Simulation summary

Calculations on V$_3$Zn$_2$O$_8$ [P6$_3$mc] with spin-polarised G0W0@HSE06 (with r2SCAN+U's spin-orbit coupling added) yield a splitting of the conduction edge between the spins by G0W0 from HSE06 with spin-orbit coupling of 0.36 eV, a band gap by G0W0 from HSE06 with spin-orbit coupling of 2.53 eV and a margin from the conduction edge up to the lowest empty d level by G0W0 from HSE06 with spin-orbit coupling of 0.00 eV. With diffusion Monte Carlo on cohesion (with LDA's fixed nodes), we obtain for beta-potassium silanide a cohesive energy by diffusion Monte Carlo of 2.72 eV per atom. With r²SCAN, we obtain for Fe$_7$Sc$_3$B$_2$ [R$\bar{3}$m] a magnetic moment of 1.05 μB per atom. Calculations on TiBa$_2$OF$_6$ [Cc] with r²SCAN yield a density of 4.82 g/cm³ and a cohesive energy of 5.62 eV/atom.